## reconstructed clean β-Si3N4(0001) surface after adsorption of 9.3 Cl/nm², 1.50 nm² supercell
r2SCAN+rVV10 results
remark: a rebuilt layer, which a real surface needn't reach
energy of the highest occupied electronic state in the slab's upper half, with the vacuum level at zero: -6.78 eV
local LUMO energy in the slab's upper half (vacuum level as zero): -3.12 eV

## clean (110) surface of rutile-phase GeO2 following HBr adsorption to a coverage of 3.7 molecules/nm², 1.07 nm² supercell
HSE06//r2SCAN+rVV10 results
remark: sensitive to the slab's thickness
energy of the highest occupied electronic state in the slab's upper half, with the vacuum level at zero: -7.58 eV
local LUMO energy in the slab's upper half (vacuum level as zero): -4.56 eV

## initially bare 4H-SiC(11-20), after adsorbing 14.9 HCl per nm², 1.07 nm² cell
r2SCAN+rVV10 results
remark: a rebuilt layer, which a real surface needn't reach; this method missed its lab check on level shifts
energy of the highest occupied electronic state in the slab's upper half, with the vacuum level at zero: -7.27 eV
local LUMO energy in the slab's upper half (vacuum level as zero): -3.84 eV

## hydroxylated, reconstructed SrO-terminated (001) surface of tetragonal SrTiO3, with OH bridging two Sr and lattice OH, after adsorbing 5.0 HF per nm², 1.21 nm² supercell
HSE06//r2SCAN+rVV10 results
remark: a rebuilt layer, which a real surface needn't reach
energy of the highest occupied electronic state in the slab's upper half, with the vacuum level at zero: -6.37 eV
local LUMO energy in the slab's upper half (vacuum level as zero): -2.65 eV

## SnO2(110) (rutile, initially clean) following 1:2 O-to-F exchange of 4.7 O/nm², 1.29 nm² supercell
r2SCAN+rVV10 results
remark: sensitive to the slab's thickness
energy of the highest occupied electronic state in the slab's upper half, with the vacuum level at zero: -9.83 eV
local LUMO energy in the slab's upper half (vacuum level as zero): -7.22 eV

## initially bare Si(111), with adatoms and rest atoms (2×2), after adsorbing 7.8 I per nm², 1.53 nm² cell
r2SCAN+rVV10 results
remark: a rebuilt layer, which a real surface needn't reach; this method missed its lab check on level shifts
energy of the highest occupied electronic state in the slab's upper half, with the vacuum level at zero: -5.22 eV
local LUMO energy in the slab's upper half (vacuum level as zero): -4.17 eV

## initially bare α-quartz SiO2(0001), closed by siloxane bridges, after replacing 4.9 O per nm² by 2 Cl each, 1.44 nm² cell
r2SCAN+rVV10 results
remark: a rebuilt layer, which a real surface needn't reach
energy of the highest occupied electronic state in the slab's upper half, with the vacuum level at zero: -8.35 eV
local LUMO energy in the slab's upper half (vacuum level as zero): -1.58 eV

## initially bare bixbyite Y2O3(111), after adsorbing 4.6 HBr per nm², 1.94 nm² cell
r2SCAN+rVV10 results
remark: a rebuilt layer, which a real surface needn't reach
energy of the highest occupied electronic state in the slab's upper half, with the vacuum level at zero: -7.08 eV
local LUMO energy in the slab's upper half (vacuum level as zero): -2.57 eV